| Formula | System | Functional | Remark | O 1s chemical shift in binding energy, referenced to the average of all O sites in the defect-free film [eV] |
|---|---|---|---|---|
| low-density a-InGaZnO4 (ρ = 5.24 g/cm³) | O atom (neighbours Ga at 1.80 Å (which has 3 O), Zn at 1.90 Å (4 O), In at 2.12 Å (5 O); 2.81 Å from the defect) at an O vacancy holding one H (charge +1; as H on metal; the missing O was bonded to 2 Ga and 1 Zn; nearest metals Ga at 1.8 Å, Ga at 1.9 Å, Zn at 2.6 Å, Zn at 3.0 Å and Zn at 3.2 Å) | LAK ΔSCF on r2SCAN geometries | not checked against measurements; a learned potential made the glass; without the cell's charged background, about 0.2 eV higher per unit of positive charge | 0.17 |